First-principles data

[DFT-PBEsol] SnPbGe2 (Pmm2): density of states within about 0.2 eV of the Fermi energy = 0.479 states/eV per atom, mean Fermi speed = 9.104 10⁵ m/s
[PBE+D3] wurtzite cadmium(II) sulfide (P63mc, #186), (0001) plane strained biaxially by +0.75%: theoretical minimum vertical band gap = 1.083 eV [observed: unstrained CdS (wurtzite, P63mc): band gap 2.42 eV (at Γ)]
[DFT (LDA)] BiMnS3 (C2/m, #12), (010) plane strained biaxially by +0.75%: highest spin moment of any atom = 2.922 Bohr magnetons
[DFT-PBEsol] ZrTaCN (P4/mmm, #123): Debye temperature ΘD from the average sound velocity = 619.3 K
[DFT (r2SCAN)] melilite-type Ba2CoSi2O7, ferromagnetic (remark: doubtful: it includes the strain energy of another functional's geometry): ΔHf = -2.91 eV/atom
[GW (G₀W₀@PBE)] zirconium orthogermanate (Cmmm, #65): theoretical Eg = 2.62 eV
[DFT (LDA)] AgGeF6 (P-1), on the lattice of AgSnF6 (remark: doubtful): density of states within about 0.2 eV of the Fermi energy = 1.008 states/eV per atom
[DFT-PBEsol] GeSiN2O (Cm, #8), (100) plane strained biaxially by -0.75%: mh* (harmonic average over directions) = 1.782 m0, energy relative to the unstrained structure = 1.473 meV atom⁻¹, average in-plane normal stress (+ tensile, − compressive) = -2.211 GPa